Simulation summary

Ga-Zn-O in the amorphous phase (Ga:Zn at. ratio 1:1), Zn atom (bonded to 4 O; 3.19 Å from the defect) at interstitial H (charge +1; as a hydroxyl; nearest metals Zn at 2.4 Å, Zn at 2.4 Å, Zn at 2.5 Å, Ga at 2.6 Å and Ga at 2.7 Å) | HSE06 on r2SCAN geometries (remark: such values missed their lab check; a learned potential made the glass; includes a lasting rearrangement of the glass) | C_Q(⁶⁷Zn) 25.6 MHz
a-InGaZnO (In:Ga:Zn = 1:1:2), Zn atom (bonded to 4 O; 3.06 Å from the defect) at interstitial H (charge -1; as a hydroxyl; nearest metals Zn at 2.3 Å, Zn at 2.4 Å, In at 2.5 Å, Zn at 2.8 Å and Zn at 3.1 Å) | HSE06 on r2SCAN geometries (remark: such values missed their lab check; a learned potential made the glass; metals trap two of the electrons, and in HSE06 such forms are almost never as stable as charge +1; the sign means little, as η is near 1) | C_Q(⁶⁷Zn) -28.6 MHz
a-InGaZnO (In:Ga:Zn = 3:1:2), Zn atom (bonded to 4 O; to 5 O without the defect; 3.76 Å from the defect) at an O vacancy (charge 0; the missing O was bonded to 2 In, 1 Ga and 1 Zn; nearest metals Ga at 1.5 Å, In at 1.9 Å, Zn at 2.0 Å, In at 2.6 Å and Ga at 3.0 Å) | HSE06 on r2SCAN geometries (remark: such values missed their lab check; a learned potential made the glass) | C_Q(⁶⁷Zn) 27.5 MHz
a-InGaZnO (In:Ga:Zn = 1:2:1), Zn atom (neighbours O at 1.84, 1.88 and 1.90 Å; nearest metal Zn at 3.02 Å; 2.11 Å from the defect) at an O vacancy (charge +2; the missing O was bonded to 2 Ga and 1 Zn; nearest metals Zn at 2.1 Å, Ga at 2.7 Å, Ga at 2.9 Å, Ga at 3.3 Å and Ga at 3.3 Å) | HSE06 on r2SCAN geometries (remark: such values missed their lab check; a learned potential made the glass; includes a lasting rearrangement of the glass) | C_Q(⁶⁷Zn) 56.6 MHz | asymmetry parameter of the nuclear quadrupole interaction 0.28
InGaZnO4 in the amorphous state, Zn atom (bonded to 4 O; 3.55 Å from the defect) at an O vacancy holding one H (charge -1; as H on metal; the missing O was bonded to 2 Ga and 1 Zn; nearest metals In at 2.0 Å, In at 2.1 Å, In at 2.4 Å, Ga at 2.8 Å and Ga at 3.5 Å) | HSE06 on r2SCAN geometries (remark: such values missed their lab check; a learned potential made the glass; it may ionize in a larger cell; metals trap two of the electrons, and in HSE06 such forms are almost never as stable as charge +1) | C_Q(⁶⁷Zn) 25.2 MHz
In-Zn-O in the amorphous phase (In:Zn at. ratio 1:5), Zn atom (bonded to 5 O; 2.54 Å from the defect) at interstitial H (charge -1; as a hydroxyl; nearest metals Zn at 2.4 Å, Zn at 2.5 Å, Zn at 2.5 Å, Zn at 2.5 Å and Zn at 2.6 Å) | HSE06 on r2SCAN geometries (remark: such values missed their lab check; a learned potential made the glass; it may ionize in a larger cell; metals trap two of the electrons, and in HSE06 such forms are almost never as stable as charge +1) | C_Q(⁶⁷Zn) 25.4 MHz
a-InGaZnO (In:Ga:Zn = 1:3:6), Zn atom (bonded to 4 O at 1.91 to 2.02 Å), sample 2, generated by quenching, no defect introduced | r2SCAN with semicore states (remark: such values missed their lab check; a learned potential made the glass) | C_Q(⁶⁷Zn) -20.4 MHz
a-InGaZnO (In:Ga:Zn = 2:1:1), Zn atom (bonded to 5 O; 3.70 Å from the defect) at an O vacancy holding one H (charge -1; as H on metal; the missing O was bonded to 2 In and 1 Ga; nearest metals Ga at 1.5 Å, In at 1.7 Å, In at 2.3 Å, Ga at 3.8 Å and In at 3.9 Å) | r²SCAN (remark: such values missed their lab check; a learned potential made the glass; metals trap two of the electrons, and in HSE06 such forms are almost never as stable as charge +1) | C_Q(⁶⁷Zn) -10.5 MHz | asymmetry parameter of the nuclear quadrupole interaction 0.75
In-Zn-O in the amorphous phase (In:Zn at. ratio 1:2), Zn atom (bonded to 4 O at 1.90 to 1.98 Å), sample 2, generated by quenching, no defect introduced | HSE06 on r2SCAN geometries (remark: such values missed their lab check; a learned potential made the glass) | C_Q(⁶⁷Zn) 18.2 MHz
a-InGaZnO (In:Ga:Zn = 1:1:4), Zn atom (bonded to 4 O at 1.94 to 2.13 Å), sample 1, generated by quenching, no defect introduced | r²SCAN (remark: such values missed their lab check; a learned potential made the glass) | C_Q(⁶⁷Zn) 17.9 MHz | asymmetry parameter of the nuclear quadrupole interaction 0.38
a-InGaZnO (In:Ga:Zn = 10:1:1), Zn atom (bonded to 4 O; 3.35 Å from the defect) at an O vacancy (charge 0; the missing O was bonded to 3 In; nearest metals In at 2.0 Å, In at 2.1 Å, In at 2.3 Å, In at 2.9 Å and Zn at 3.2 Å) | HSE06 on r2SCAN geometries (remark: such values missed their lab check; a learned potential made the glass; it may ionize in a larger cell) | C_Q(⁶⁷Zn) 27.1 MHz
amorphous Ga-Zn oxide (Ga:Zn = 1:2), Zn atom (bonded to 4 O at 1.95 to 2.05 Å), defect-free, quenched sample 1 | r2SCAN with semicore states (remark: such values missed their lab check; a learned potential made the glass; the sign means little, as η is near 1) | C_Q(⁶⁷Zn) -20.9 MHz
Ga-Zn-O in the amorphous phase (Ga:Zn at. ratio 2:1), Zn atom (bonded to 4 O; 3.00 Å from the defect) at an O vacancy holding one H (charge -1; as H on metal; the missing O was bonded to 3 Ga; nearest metals Ga at 1.8 Å, Ga at 2.4 Å, Ga at 2.5 Å, Ga at 2.6 Å and Zn at 3.0 Å) | LAK on r2SCAN geometries (remark: such values missed their lab check; a learned potential made the glass; metals trap two of the electrons, and in HSE06 such forms are almost never as stable as charge +1) | C_Q(⁶⁷Zn) -16.6 MHz
In-Zn-O in the amorphous phase (In:Zn at. ratio 1:3), Zn atom (neighbours O at 2.04, 2.04, 2.07 and 2.08 Å; H at 1.68 Å; nearest metal Zn at 2.72 Å; 1.68 Å from the defect) at interstitial H (charge -1; as H on metal; nearest metals Zn at 1.7 Å, Zn at 1.7 Å, Zn at 2.6 Å, In at 3.0 Å and Zn at 3.1 Å) | r²SCAN (remark: such values missed their lab check; a learned potential made the glass; usually not the lowest form at this charge; includes a lasting rearrangement of the glass) | C_Q(⁶⁷Zn) 17.6 MHz | asymmetry parameter of the nuclear quadrupole interaction 0.52
a-InGaZnO (In:Ga:Zn = 1:3:2), Zn atom (bonded to 4 O at 1.93 to 2.01 Å), sample 5, generated by quenching, no defect introduced | r2SCAN with semicore states (remark: such values missed their lab check; a learned potential made the glass) | C_Q(⁶⁷Zn) 12.3 MHz
amorphous Ga-Zn oxide (Ga:Zn = 1:5), Zn atom (bonded to 3 O and 1 H; to 3 O without the defect; 1.75 Å from the defect) at an O vacancy holding one H (charge -1; as H on metal; the missing O was bonded to 4 Zn; nearest metals Zn at 1.4 Å, Zn at 1.6 Å, Zn at 1.8 Å, Zn at 2.2 Å and Zn at 3.6 Å) | HSE06 on r2SCAN geometries (remark: such values missed their lab check; a learned potential made the glass; metals trap two of the electrons, and in HSE06 such forms are almost never as stable as charge +1) | C_Q(⁶⁷Zn) 26.6 MHz
a-InGaZnO (In:Ga:Zn = 3:2:1), Zn atom (bonded to 4 O; 3.34 Å from the defect) at an O vacancy (charge 0; the missing O was bonded to 3 In and 1 Ga; nearest metals In at 1.4 Å, Ga at 2.1 Å, In at 2.3 Å, In at 2.6 Å and Zn at 3.3 Å) | LAK on r2SCAN geometries (remark: such values missed their lab check; a learned potential made the glass; it may ionize in a larger cell) | C_Q(⁶⁷Zn) 24.5 MHz
amorphous In-Ga-Zn oxide (In:Ga:Zn = 4:2:3), Zn atom (bonded to 4 O at 1.86 to 2.13 Å), defect-free, quenched sample 3 | LAK on r2SCAN geometries (remark: such values missed their lab check; a learned potential made the glass) | C_Q(⁶⁷Zn) 26.7 MHz
In-Zn-O in the amorphous phase (In:Zn at. ratio 1:1), Zn atom (bonded to 4 O at 1.92 to 2.16 Å), sample 4, generated by quenching, no defect introduced | r2SCAN with semicore states (remark: such values missed their lab check; a learned potential made the glass) | C_Q(⁶⁷Zn) 26.4 MHz
a-InGaZnO (In:Ga:Zn = 2:1:3), Zn atom (bonded to 5 O; 3.63 Å from the defect) at an O vacancy (charge +2; the missing O was bonded to 1 In, 1 Ga and 2 Zn; nearest metals Zn at 2.1 Å, Zn at 2.1 Å, In at 2.4 Å, Ga at 2.6 Å and In at 3.0 Å) | HSE06 on r2SCAN geometries (remark: such values missed their lab check; a learned potential made the glass) | C_Q(⁶⁷Zn) 14.2 MHz
In-Zn-O in the amorphous phase (In:Zn at. ratio 5:1), Zn atom (bonded to 4 O; 3.40 Å from the defect) at an O vacancy (charge +2; the missing O was bonded to 4 In and 1 Zn; nearest metals Zn at 2.2 Å, In at 2.5 Å, In at 2.6 Å, In at 2.7 Å and In at 2.8 Å) | r²SCAN (remark: such values missed their lab check; a learned potential made the glass) | C_Q(⁶⁷Zn) -23.2 MHz | asymmetry parameter of the nuclear quadrupole interaction 0.69
a-InGaZnO (In:Ga:Zn = 4:1:1), Zn atom (bonded to 4 O and 1 H; to 4 O without the defect; 2.11 Å from the defect) at interstitial H (charge -1; as H on metal; nearest metals In at 1.8 Å, Zn at 2.1 Å, In at 2.6 Å, Zn at 2.8 Å and In at 3.0 Å) | r²SCAN (remark: such values missed their lab check; a learned potential made the glass; usually not the lowest form at this charge) | C_Q(⁶⁷Zn) -30.6 MHz | asymmetry parameter of the nuclear quadrupole interaction 0.59
amorphous In-Ga-Zn oxide (In:Ga:Zn = 2:1:2), Zn atom (bonded to 4 O; 3.97 Å from the defect) at interstitial H (charge +1; as a hydroxyl; nearest metals Zn at 2.4 Å, Zn at 2.5 Å, In at 2.8 Å, Ga at 3.0 Å and In at 3.1 Å) | r²SCAN (remark: such values missed their lab check; a learned potential made the glass; the sign means little, as η is near 1) | C_Q(⁶⁷Zn) -27.7 MHz | asymmetry parameter of the nuclear quadrupole interaction 0.91
a-InGaZnO (In:Ga:Zn = 5:1:6), Zn atom (bonded to 5 O; to 4 O without the defect; 3.60 Å from the defect) at an O vacancy holding two H (charge 0; as two H on metals; the missing O was bonded to 3 In; nearest metals In at 2.0 Å, In at 2.4 Å, In at 2.5 Å, In at 2.6 Å and In at 3.1 Å) | r²SCAN (remark: such values missed their lab check; a learned potential made the glass; includes a lasting rearrangement of the glass) | C_Q(⁶⁷Zn) 14.3 MHz | asymmetry parameter of the nuclear quadrupole interaction 0.73